First-principles data

crystal, case, theory, remark, Bader charge of Cu (ground state) [e], "Bader charge of Cu (with the core hole, counting its charge) [e]"
Cu(111) (clean surface), "surface Cu atom (bonded to H and 9 Cu, and to Si of the adsorbate; 0.1 Å above the adsorbate-free surface's top heavy atom) beside intact adsorbed Si2H6, surface coverage 1.14 nm⁻²", r2SCAN on r2SCAN+rVV10 geometries, "partly dissociated, with a bond stretched by over 18%; at best metastable, as a reacted form is lower", 0.05, 0.55